According to r²SCAN+rVV10, one CH4 molecule in amorphous SiBCN with 8% H (modelled as Si28B24N54C8H10) (at one cell's bottleneck, in a ring of 8 Si, 3 B and 11 N atoms, centred 1.61 Å from the nearest atom of the undisturbed glass, closest contact H to H 1.89 Å, at the transition state) (remark: the glass is a bond-switching model; for the intact gas, which may also react with the glass) has a net AIM charge on the molecule of -0.02 e, a max. bond length (molecule) of 1.091 angstrom, a largest single-atom displacement of the glass network of 0.79 angstrom and a strain energy stored in the glass of 0.69 eV.
At the r²SCAN+rVV10 level, one H2 molecule in vitreous Si4O5N2 (at one cell's lowest site, centred 3.17 Å from the nearest atom of the undisturbed glass, closest contact H to O 2.89 Å, at rest) (remark: a learned potential made the glass) shows a net AIM charge on the molecule of 0.00 e, a bond length r of the molecule of 0.747 angstrom, a largest single-atom displacement of the glass network of 0.01 angstrom and a strain energy stored in the glass of 0.00 eV.
According to r²SCAN+rVV10, one H2 molecule in vitreous GeS2 (at one cell's bottleneck, centred 2.71 Å from the nearest atom of the undisturbed glass, closest contact H to S 2.71 Å, at the transition state) (remark: a learned potential made the glass) has a net AIM charge on the molecule of -0.01 e, a bond length r of the molecule of 0.746 angstrom, a largest single-atom displacement of the glass network of 0.49 angstrom and a strain energy stored in the glass of 0.05 eV.
At the r²SCAN+rVV10 level, one HCl molecule in hydrogenated a-C containing 36 atom % H (C96H54 supercell) (at one cell's bottleneck, in a ring of 25 C atoms, centred 1.47 Å from the nearest atom of the undisturbed glass, closest contact H to H 1.94 Å, at the transition state) (remark: the glass is a bond-switching model; for the intact gas, which may also react with the glass) shows a net AIM charge on the molecule of -0.01 e, a bond length r of the molecule of 1.285 angstrom, a largest single-atom displacement of the glass network of 0.93 angstrom and a strain energy stored in the glass of 1.10 eV.
According to r²SCAN+rVV10, one CH4 molecule in hydrogenated amorphous silicon nitride (a-SiN:H, 20 at.% H, Si44N62H26 supercell) (at one cell's bottleneck, in a ring of 9 Si and 9 N atoms, centred 1.72 Å from the nearest atom of the undisturbed glass, closest contact H to H 1.74 Å, at the transition state) (remark: the glass is a bond-switching model) has a net AIM charge on the molecule of -0.03 e, a max. bond length (molecule) of 1.091 angstrom, a largest single-atom displacement of the glass network of 0.95 angstrom and a strain energy stored in the glass of 0.72 eV.
At the r²SCAN+rVV10 level, one H2O molecule in a-Si:H with C_H = 10 at.% (simulation cell: H12Si108) (at one cell's bottleneck, in a ring of 8 Si atoms, centred 1.77 Å from the nearest atom of the undisturbed glass, closest contact O to Si 1.91 Å, at the transition state) (remark: a learned potential made the glass; bonds of the glass change; for the intact gas, which may also react with the glass; a lower path may be missing) shows a net AIM charge on the molecule of -0.25 e, a max. bond length (molecule) of 1.001 angstrom, a largest single-atom displacement of the glass network of 1.38 angstrom, a strain energy stored in the glass of 1.06 eV and a residual deformation energy of the host after guest removal of 0.23 eV.
According to r²SCAN+rVV10, one H2O molecule in low-density amorphous SiO2 (at one cell's bottleneck, in a ring of 7 Si and 7 O atoms, centred 2.38 Å from the nearest atom of the undisturbed glass, closest contact H to O 1.89 Å, at the transition state) (remark: the glass is a bond-switching model; one of the path's saddles is unconfirmed, so the barrier may be too low; a lower path may be missing) has a net AIM charge on the molecule of -0.02 e, a max. bond length (molecule) of 0.967 angstrom, a largest single-atom displacement of the glass network of 0.42 angstrom and a strain energy stored in the glass of 0.13 eV.
According to r²SCAN+rVV10, one HF molecule in hydrogenated amorphous silicon carbide (SiC:H) with 42% H (modelled as Si40C44H60) (at one cell's lowest site, centred 2.38 Å from the nearest atom of the undisturbed glass, closest contact H to C 1.79 Å, at rest) (remark: the glass is a bond-switching model) has a net AIM charge on the molecule of -0.09 e, a bond length r of the molecule of 0.970 angstrom, a largest single-atom displacement of the glass network of 0.07 angstrom and a strain energy stored in the glass of 0.05 eV.
At the r²SCAN+rVV10 level, one HCl molecule in fluorinated silicate glass (SiOF) containing 7 at.% F (Si36F8O68 cell) (at one cell's lowest site, centred 3.23 Å from the nearest atom of the undisturbed glass, closest contact H to F 2.10 Å, at rest) (remark: the glass is a bond-switching model) shows a net AIM charge on the molecule of 0.02 e, a bond length r of the molecule of 1.285 angstrom, a largest single-atom displacement of the glass network of 0.07 angstrom and a strain energy stored in the glass of 0.02 eV.
According to r²SCAN+rVV10, one triplet O2 molecule in amorphous silicon oxycarbide with 9% C and no H (modelled as Si42C10O64) (at one cell's bottleneck, in a ring of 7 Si and 7 O atoms, centred 2.36 Å from the nearest atom of the undisturbed glass, closest contact O to O 2.48 Å, at the transition state) (remark: the glass is a bond-switching model; the search can miss sites where the gas takes an electron or reacts) has a net AIM charge on the molecule of -0.04 e, a proportion of the isolated molecule's spin that remains localised on it of 0.98, a bond length r of the molecule of 1.225 angstrom, a largest single-atom displacement of the glass network of 0.20 angstrom and a strain energy stored in the glass of 0.17 eV.
At the r²SCAN+rVV10 level, one HF molecule in Si32C16O48H32 model of organosilicate glass (SiCOH) in which one bridge in four is CH2 (at one cell's lowest site, centred 2.26 Å from the nearest atom of the undisturbed glass, closest contact H to O 1.65 Å, at rest) (remark: the glass is a bond-switching model) shows a net AIM charge on the molecule of -0.04 e, a bond length r of the molecule of 0.958 angstrom, a largest single-atom displacement of the glass network of 0.25 angstrom and a strain energy stored in the glass of 0.06 eV.
At the r²SCAN+rVV10 level, one Cl2 molecule in amorphous carbon-doped silicon oxide (SiCOH) with a methyl/Si molar ratio of two thirds (represented by Si27C18O45H54) (at one cell's lowest site, centred 2.41 Å from the nearest atom of the undisturbed glass, closest contact Cl to H 2.86 Å, at rest) (remark: the glass is a bond-switching model; for the intact gas, which may also react with the glass) shows a net AIM charge on the molecule of 0.00 e, a bond length r of the molecule of 1.981 angstrom, a largest single-atom displacement of the glass network of 1.72 angstrom and a strain energy stored in the glass of 0.10 eV.